Task: estimate the HSE06 hybrid DFT result for SnAuY (P63mc) (r2SCAN structure).
Answer: Fermi velocity averaged over the Fermi surface 6.33 ×10⁵ m/s

Q: What does DFT (PBEsol) give for eta2-CuAl (C2/m) (r2SCAN structure, axes b < c < a)?
A: The Fermi velocity averaged over the Fermi surface is 11.1 ×10⁵ m/s.

Task: estimate the LAK result for SnTiSb (Fddd) (r2SCAN structure, axes a < b < c).
Answer: Fermi velocity averaged over the Fermi surface 4.81 ×10⁵ m/s

Task: estimate the r²SCAN with spin–orbit coupling result for Lu5Sn3 (P63/mcm) (r2SCAN structure).
Answer: Fermi velocity averaged over the Fermi surface 2.87 ×10⁵ m/s

Q: What does HSE06 hybrid DFT give for RhLaSi (P213) (r2SCAN structure)?
A: The Fermi velocity averaged over the Fermi surface is 4.93 ×10⁵ m/s.

Task: estimate the DFT (PBEsol) result for Re2C (P63/mmc) (r2SCAN structure).
Answer: Fermi velocity averaged over the Fermi surface 8.26 ×10⁵ m/s

Task: estimate the r2SCAN meta-GGA result for Ru3ZrC (Pm-3m) (r2SCAN structure).
Answer: Fermi velocity averaged over the Fermi surface 5.86 ×10⁵ m/s

Task: estimate the r2SCAN meta-GGA result for InNb2C MAX phase (P63/mmc) (r2SCAN structure).
Answer: Fermi velocity averaged over the Fermi surface 5.41 ×10⁵ m/s